DFT results

orthorhombic Na3BeZn2P3 (#63)
functional: r²SCAN
volumetric mass density: 2.95 g/cm3
decomposition energy ΔE_d (compound minus competing phases): 1 meV/atom
crystal binding energy relative to isolated atoms: 2.81 eV per atom

thortveitite-type In2Si2O7
functional: r²SCAN
volumetric mass density: 5.01 g/cm3
decomposition energy ΔE_d (compound minus competing phases): -22 meV/atom
crystal binding energy relative to isolated atoms: 5.60 eV per atom
lab value: density = 5112 kg/m³

triclinic ThP2O7 (#2)
functional: r²SCAN
calculated bandgap: 5.90 eV

cubic Ba6Sr21O26 (#225)
functional: r²SCAN
bulk elastic modulus: 83 GPa

rhombohedral Hf3In2N2 (#166), (0001)-oriented surface
functional: r²SCAN
specific surface energy: 0.47 J m-2

Be2Sc2Al4O11 (C2/c)
functional: r²SCAN
bulk elastic modulus: 214 GPa

triclinic Ba7MgIr8F48 (#2)
functional: r²SCAN
mean atomic volume: 14.2 A^3/atom

rhombohedral Ba3W2O9 (#167), ion: Cu, by: interstitial, directions: 1
functional: r2SCAN (on a learned potential's structures, which DFT didn't relax again where its forces were small, with any size correction from that potential's own relaxations)
interstitial Cu migration barrier along the lowest-energy path: 0.74 eV

monoclinic SrLu3Zr8N12 (#10)
functional: r²SCAN
ΔE_f: -1.90 eV per atom

MoSeI (F-43m)
functional: r2SCAN+rVV10
volumetric mass density: 6.86 g/cm3
decomposition energy ΔE_d (compound minus competing phases): -5 meV/atom
crystal binding energy relative to isolated atoms: 3.99 eV per atom

hexagonal InGaTe2 (#186), (11-20)-oriented surface
functional: r²SCAN
specific surface energy: 0.50 J m-2

trigonal La4Cu3Ge2O6 (#164)
functional: r²SCAN
net magnetic moment μ: 0.00 μ_B/atom

orthorhombic CsSb (#19)
functional: r2SCAN+rVV10
ΔE_f: -0.62 eV per atom

hexagonal CsGdO2 (#194)
functional: r²SCAN
mean atomic volume: 19.1 A^3/atom

monoclinic Tl4Sr3O5 (#11)
functional: HSE06
mean atomic volume: 21.7 A^3/atom

tetragonal Hf4Ta4GeSi8As3SeS3 (#99)
functional: r²SCAN
particle elongation (Gibbs–Wulff construction): 1
flatness of the Wulff construction: 3.82
percentage area of the main crystallographic form in the equilibrium habit: 64 %
average surface energy of the equilibrium crystal shape: 0.80 J m-2
5 nm particle formation energy: -0.643 eV per atom
sphericity of the Wulff shape: 0.69

monoclinic Rb3Cu3W2S7 (#4)
functional: r²SCAN
net magnetic moment μ: 0.00 μ_B/atom

monoclinic ZrPt5Al (#12), (71-1)-oriented surface
functional: r²SCAN
E_vac − E_F: 5.06 eV

orthorhombic TiTa6CrP8 (#35)
functional: GGA-PBEsol
shear modulus: 122 GPa
E-modulus: 306 GPa

orthorhombic Y3Ge5Br (#63)
functional: r2SCAN+rVV10
net magnetic moment μ: 0.00 μ_B/atom

monoclinic LuSnF7 (#14)
functional: DD-RSH-CAM with spin-orbit coupling
calculated bandgap: 11.75 eV

orthorhombic Rb2NaInAs2 (#72)
functional: r2SCAN+rVV10
volumetric mass density: 4.15 g/cm3
decomposition energy ΔE_d (compound minus competing phases): -69 meV/atom
crystal binding energy relative to isolated atoms: 2.58 eV per atom

trigonal Y3Bi2Cu4O6 (#164)
functional: r²SCAN
mean atomic volume: 17.2 A^3/atom

CdNiGe2O6 (C2/c)
functional: r²SCAN
net magnetic moment μ: 0.00 μ_B/atom

orthorhombic Lu2BeS4 (#62)
functional: r²SCAN
mean atomic volume: 21.4 A^3/atom

orthorhombic InGaS2 (#31)
functional: r²SCAN
static dielectric constant for point-charge screening: 12.5

tetragonal Ni2Hf7O12 (#119)
functional: r²SCAN
volumetric mass density: 10.56 g/cm3
decomposition energy ΔE_d (compound minus competing phases): 118 meV/atom
crystal binding energy relative to isolated atoms: 7.40 eV per atom

rhombohedral CdAl3Sb3Se (#160)
functional: r²SCAN
mean atomic volume: 29.2 A^3/atom

tetragonal NaCa11Mg32Rh16 (#99)
functional: r²SCAN
ΔE_f: -0.35 eV per atom

cubic InHf4S8 (#216)
functional: r²SCAN
mean atomic volume: 22.6 A^3/atom

rhombohedral CuVMo3S8 (#160)
functional: r²SCAN
bulk elastic modulus: 92 GPa

monoclinic AgCuZnSiS4 (#7)
functional: HSE06
calculated smallest valence-to-conduction band separation at the same k-point: 3.00 eV
calculated band gap including spin-orbit coupling: 2.94 eV
volumetric mass density: 4.15 g/cm3
decomposition energy ΔE_d (compound minus competing phases): -1 meV/atom